Simulation summary

compound & space group & case & lab value & functional & remark & result \\
\hline
ordered Sn$_{0.5}$Ge$_{0.5}$ & Fmmm, No. 69 & (100) surface, 11.0 Å thick film & - & LDA & - & work function 4.33 eV \\
ScVSi$_2$S$_2$ & P4mm, No. 99 & - & - & PBEsol & - & N(E) within ~0.4 eV of E$_F$ 0.442 states/eV per atom \\
MgCd$_2$Te$_3$ & P3m1, No. 156 & Cl at the Te position (next to 4 Cd), on 1 of 12 sublattice sites & - & PBE & - & length of lattice vector a 4.671 angstrom; lattice constant c 11.36 angstrom; mean dopant–neighbour distance over the 4 closest atoms 2.876 angstrom; per-atom volume change ΔV/V$_0$ 0.400 % \\
TaWGe$_4$ & Cmmm, No. 65 & - & - & WC & - & N(E) within ~0.2 eV of E$_F$ 0.280 states/eV per atom \\
4H-Ag & - & (0001) surface, 16.9 Å thick film & Ag (Fm-3m): mean surface energy = 1.14 J/m² (crystal-vapour) & PBEsol & doubtful: it includes the strain energy of another functional's geometry & specific surface energy 0.97 J m-2 \\
SbSI & Pnma, No. 62 & - & optical gap = 1.95 eV (paraelectric, 300 K, optical absorption edge) & HSE06 & - & calculated energy gap 2.20 eV \\
Al$_3$P$_2$As & Imm2, No. 44 & (010) surface, 5.9 Å thick film & - & r²SCAN & doubtful: it includes the strain energy of another functional's geometry & specific surface energy 1.08 J m-2 \\
GeSi5N8 & Pm & C substituting for N (site 3 of 8), 1 in 16 & - & MACE-MPA-0 (machine-learned potential) & - & energy of substitution 2.57 eV \\